Computed values

DFT-r2SCAN gives an O atom (bonded to 2 In and 1 Zn; 2.86 Å from the defect) at an O vacancy (charge +2; the missing O was bonded to 1 In, 1 Ga and 1 Zn; nearest metals Zn at 2.0 Å, Ga at 2.3 Å, In at 2.5 Å, Ga at 3.1 Å and Ga at 3.3 Å) in non-crystalline InGaZnO₄ (remark: not checked against measurements; a learned potential made the glass; without the cell's charged background, about 0.2 eV higher per unit of positive charge; with the core hole its sign may differ) an initial-state O 1s binding-energy shift (relative to its element's mean in the defect-free film) of -0.33 eV and an initial-state O 1s binding-energy shift (relative to the same atom without the defect) of 0.29 eV.